We ran HSE06 on a substitutional tin impurity at the silicon site in HfSiO4 glass (⟨…⟩ over sites) (remark: this method failed its lab check; a learned potential made the glass) and found that its (+1/0) level relative to the valence band maximum is 0.60 eV, its (+1/0) level's depth below the conduction band minimum is 5.34 eV, its (0/-1) level relative to the valence band maximum is 4.18 eV, its (0/-1) level's depth below the conduction band minimum is 1.76 eV, its (-1/-2) level relative to the valence band maximum is 3.33 eV and its (-1/-2) level's depth below the conduction band minimum is 2.61 eV.

We ran HSE06 on a substitutional hydrogen impurity at the oxygen site in La2O3 glass (⟨…⟩ over sites) (remark: this method failed its lab check; a learned potential made the glass; the carrier often lies away from the defect) and found that its (0/-1) level relative to the valence band maximum is 4.01 eV, its (0/-1) level's depth below the conduction band minimum is 0.72 eV, its (+1/-1) level relative to the valence band maximum is 4.09 eV and its (+1/-1) level's depth below the conduction band minimum is 0.64 eV.

We ran HSE06 on a substitutional niobium impurity at the aluminum site in Zr2Al2O7 glass (⟨…⟩ over sites) (remark: this method failed its lab check; a learned potential made the glass) and found that its (+2/+1) level relative to the valence band maximum is 3.34 eV, its (+2/+1) level's depth below the conduction band minimum is 1.93 eV, its (+1/0) level relative to the valence band maximum is 4.13 eV, its (+1/0) level's depth below the conduction band minimum is 1.14 eV, its (0/-1) level relative to the valence band maximum is 4.50 eV and its (0/-1) level's depth below the conduction band minimum is 0.77 eV.